With rev-vdW-DF2, we obtain for H transfer from CH3CH2OH* to hfac* to form Hhfac* and CH3CH2O* on the Ru(0001) surface (Hhfac: hexafluoroacetylacetone (enol), hfac: hexafluoroacetylacetonate) (remark: not checked against measurements) a reaction energy with each species adsorbed separately of -0.28 eV.
With HSE06-D3(BJ)//r2SCAN+rVV10, we obtain for the reaction AsH3(g) → AsH2* + H* (dissociative adsorption) at the two atoms of one dimer (bare As and bare As) on clean GaAs(001)-β2(2×4) (the dimer is a top one, 2.55 nm² cell) (remark: not checked against measurements) a reaction energy relative to the separated reactants of 1.16 eV.